{"compound": "HfK2PoO6", "space_group": "Fm-3m", "system": "substitutional Zr impurity at the Hf site, 1 in every 4 substituted", "method": "PET-MAD-S 1.6 (machine-learned potential)", "substitution energy [eV]": 0.10}
{"compound": "delafossite CuLaO2", "space_group": "R-3m", "system": "substitutional Na impurity at the Cu site, 1 in every 8 substituted", "method": "DFT-PBEsol", "substitution energy [eV]": -1.16}
{"compound": "orthorhombic AlAgO2", "system": "substitutional S impurity at the O site (3-fold site), 1 in every 16 substituted", "method": "DFT (r2SCAN)", "remark": "doubtful: two programs disagree under PBEsol", "substitution energy [eV]": 2.70}
{"compound": "MgHfZrZn", "space_group": "P4mm", "system": "W substituting for Hf, 1 in 8", "method": "PET-MAD-S 1.6 (machine-learned potential)", "substitution energy [eV]": 1.15}
{"compound": "Ti3HfC3N", "space_group": "R3m", "system": "substitutional Bi impurity at the Hf site, 1 in every 4 substituted", "method": "DFT-PBEsol", "substitution energy [eV]": 8.10}
{"compound": "Y-Hf-Zn compound Y2Hf3Zn2", "space_group": "R3m", "system": "substitutional Al impurity at the Zn site (next to 4 Hf, 4 Y and 3 Zn), 1 in every 8 substituted", "method": "PET-OMAD-S (machine-learned potential)", "substitution energy [eV]": -0.14}
{"compound": "NaCa3RuO6 (sodium calcium ruthenium oxide)", "space_group": "R-3c", "system": "substitutional Ir impurity at the Ru site, 1 in every 4 substituted", "method": "DFT (r2SCAN)", "remark": "not the ground state; doubtful", "substitution energy [eV]": 1.30}
{"compound": "Y-Ir-Rh compound Y2IrRh", "space_group": "Fm-3m", "system": "substitutional Ag impurity at the Ir site, 1 in every 8 substituted", "method": "optPBE-vdW", "remark": "doubtful: it includes the strain energy of another functional's geometry", "substitution energy [eV]": 1.17}